GaNiIr2Ti3Si2 (Amm2, #38) by MVS -> density of states within about 0.4 eV of the Fermi energy 0.605 states/eV per atom
Ta4SrLi3O12 (Im-3, #204) by HSE06 -> density of states within about 0.4 eV of the Fermi energy 0.124 states/eV per atom